Simulation summary

crystal, system, method, remark, result
the aqueous cleavage of the In-O bond of InF2(H2O)-OIn(OH)2(H2O) (a cluster model of In2O3) by H2O2 (keeping its O-O bond), "3 further explicit waters, etchant at 1 mol/L, a path on which the metal first binds the new group", PBE0-D3(BJ)/SMD//B3LYP-D4, "this method missed its lab check; in ωB97M-V/SMD it lies below a neighboring minimum, so is no barrier from that side; includes the metal's uptake of water; the metal may hold too few waters; forms with a further bridge, which can be much lower, were left out", "Gibbs energy of the second transition state relative to the separated reactants (H transfer, 25 °C) -50.5 kJ/mol"
"the aqueous oxidation of the Si-Si bond of Si(OH)2-Si on an edge of a ten-atom cage cut from silicon and capped with H, as on a (100) face (a cluster model of silicon) by H2O2 with HCl", "3 further explicit waters, etchant at 1 mol/L, its parts already together, multistep oxidation", ωB97M-V/SMD//B3LYP-D4, "this method missed its lab check; in ωB97M-V/SMD it lies below a neighboring minimum, so is no barrier from that side", "Gibbs energy of the second transition state relative to the separated reactants (H transfer, 25 °C) 54.5 kJ/mol"
aqueous Si-O scission with H₃PO₄ as the etching species (Si(OH)F₂-OSiH₃ cluster for SiO₂), "with 4 extra explicit water molecules and 1 M etchant, via an associative route", ωB97M-V/SMD//B3LYP-D4, "this method missed its lab check; in ωB97M-V/SMD it lies below a neighboring minimum, so is no barrier from that side", "Gibbs energy of the second transition state relative to the separated reactants (H transfer, 25 °C) 39.3 kJ/mol"
the aqueous cleavage of the Si-O bond of Si(OSiH3)(OH)F-OSiH3 (a cluster model of SiO2) by HF2⁻ with NH4⁺, "3 further explicit waters, etchant at 1 mol/L, its parts already together, associative path", PBE0-D3(BJ)/SMD//B3LYP-D4, "this method missed its lab check; in ωB97M-V/SMD it lies below a neighboring minimum, so is no barrier from that side; the vibrations don't confirm a saddle", "Gibbs energy of the second transition state relative to the separated reactants (H transfer, 25 °C) 32.5 kJ/mol"
the aqueous cleavage of the Ge-Si bond of GeH2F-SiH3 (a cluster model of SiGe) by OH⁻, "3 further explicit waters, etchant at 1 mol/L, associative path", ωB97M-V/C-PCM//B3LYP-D4, "this method missed its lab check; no saddle was found, so a constrained structure stands in for it", "Gibbs energy of the second transition state relative to the separated reactants (Ge-Si breaks, 25 °C) 75.2 kJ/mol; Gibbs energy of the third transition state relative to the separated reactants (Ge-O forms, 25 °C) 74.3 kJ/mol"
H₃O⁺-assisted B–O bond scission by aqueous H₃PO₄ in the B(OH)₂–OSi(OH)₃ cluster model of borosilicate glass, "microsolvated by 3 additional H2O, c(preassociated etchant) = 1 mol/L, associative path", PBE0-D3(BJ)/SMD//B3LYP-D4, "this method missed its lab check; in ωB97M-V/SMD it lies below a neighboring minimum, so is no barrier from that side", "Gibbs energy of the second transition state relative to the separated reactants (H transfer, 25 °C) 52.8 kJ/mol; Gibbs energy of the third transition state relative to the separated reactants (B-O breaks, 25 °C) 58.2 kJ/mol"
aqueous cleavage of the Si-O bond of Si(OH)₃-OB(OH)₂ (a cluster model of borosilicate glass) by two HF, "microsolvated by 3 additional H2O, c(preassociated etchant) = 1 mol/L, associative path", ωB97M-V/C-PCM//B3LYP-D4, "this method missed its lab check; in ωB97M-V/SMD it lies below a neighboring minimum, so is no barrier from that side", "Gibbs energy of the second transition state relative to the separated reactants (H transfer, 25 °C) 29.7 kJ/mol"
silicon nitride wet-etch step in which aqueous HF with HCl breaks the Si-N bond of the model cluster Si(NH₂)₂(OH)-N(SiH₃)₂, "microsolvated by 3 additional H2O, c(preassociated etchant) = 1 mol/L, associative path", LC-ωPBE-D3(BJ)/SMD//B3LYP-D4, "this method missed its lab check; in ωB97M-V/SMD it lies below a neighboring minimum, so is no barrier from that side", "Gibbs energy of the second transition state relative to the separated reactants (H transfer, 25 °C) -45.2 kJ/mol; Gibbs energy of the fourth transition state relative to the separated reactants (H transfer, 25 °C) -78.2 kJ/mol"
NH₃-assisted hydrolysis of the Si–O bond in Si(OH)₃-OH in water, "with 3 extra explicit water molecules and 1 M etchant, via an associative route", ωB97M-V/C-PCM//B3LYP-D4, "this method missed its lab check; in ωB97M-V/SMD it lies below a neighboring minimum, so is no barrier from that side", "Gibbs energy of the second transition state relative to the separated reactants (H transfer, 25 °C) 54.6 kJ/mol; Gibbs energy of the third transition state relative to the separated reactants (H transfer, 25 °C) 53.6 kJ/mol"
"low-k OSG Si-O scission by HF with H₃PO₄ (aqueous, cluster model Si(CH₃)(OH)₂-OSi(OH)₃)", "microsolvated by 3 additional H2O, c(preassociated etchant) = 1 mol/L, associative path", PBE0-D3(BJ)/SMD//B3LYP-D4, "this method missed its lab check; in ωB97M-V/SMD it lies below a neighboring minimum, so is no barrier from that side", "Gibbs energy of the second transition state relative to the separated reactants (Si-O breaks and H transfer, 25 °C) 48.2 kJ/mol"
"cleavage of the Si–O bond in Si(CH₃)F₂-OSiH₃, a molecular model of low-k organosilicate glass, by the HF₂⁻ ion in water", "with 3 extra explicit water molecules and 1 M etchant, via an associative route", ωB97M-V/SMD//B3LYP-D4, this method missed its lab check; the vibrations don't confirm a saddle, "Gibbs energy of the second transition state relative to the separated reactants (H transfer, 25 °C) 38.6 kJ/mol; Gibbs energy of the third transition state relative to the separated reactants (Si-O breaks, 25 °C) 49.1 kJ/mol"
aqueous Si-O scission with H₃PO₄ as the etching species (Si(OSiH₃)F₂-OSiH₃ cluster for SiO₂), "with 4 extra explicit water molecules and 1 M etchant, via an associative route", ωB97M-V/SMD//B3LYP-D4, "this method missed its lab check; in ωB97M-V/SMD it lies below a neighboring minimum, so is no barrier from that side", "Gibbs energy of the second transition state relative to the separated reactants (H transfer, 25 °C) 47.1 kJ/mol"
aqueous Ge-O scission with H₃PO₄ as the etching species (GeH(SiH₃)₂-OH cluster for SiGe), "with 3 extra explicit water molecules and 1 M etchant, via an associative route", ωB97M-V/SMD//B3LYP-D4, "this method missed its lab check; no saddle was found, so a constrained structure stands in for it", "Gibbs energy of the second transition state relative to the separated reactants (Ge-O breaks, 25 °C) 7.6 kJ/mol"
H₃O⁺-assisted cleavage of the Si–O bond by H₃PO₄ in water for the Si(OH)₂F-OSiH₃ cluster model of SiO₂, "microsolvated by 3 additional H2O, c(preassociated etchant) = 1 mol/L, associative path", PBE0-D3(BJ)/SMD//B3LYP-D4, "this method missed its lab check; in ωB97M-V/SMD it lies below a neighboring minimum, so is no barrier from that side", "Gibbs energy of the second transition state relative to the separated reactants (2 H transfers, 25 °C) 59.2 kJ/mol; Gibbs energy of the third transition state relative to the separated reactants (Si-O breaks, 25 °C) 67.8 kJ/mol"
the aqueous cleavage of the Si-Ge bond of Si(GeH3)(OH)F-GeH3 (a cluster model of SiGe) by HF2⁻, "3 further explicit waters, etchant at 1 mol/L, associative path", r2SCAN-D4/SMD//B3LYP-D4, this method missed its lab check; the vibrations don't confirm a saddle, "Gibbs energy of the second transition state relative to the separated reactants (Si-Ge breaks, 25 °C) 33.2 kJ/mol"
the aqueous cleavage of the Hf-N bond of Hf(OH)3-NHHf(OH)3 (a cluster model of the oxidised surface of a nitride of Hf) by F⁻, "3 further explicit waters, etchant at 1 mol/L, a path on which the metal first binds the new group", LC-ωPBE-D3(BJ)/SMD//B3LYP-D4, "this method missed its lab check; includes the metal's uptake of water; the metal may hold too few waters; forms with a further bridge, which can be much lower, were left out", "Gibbs energy of the second transition state relative to the separated reactants (Hf-N breaks, 25 °C) -129.8 kJ/mol"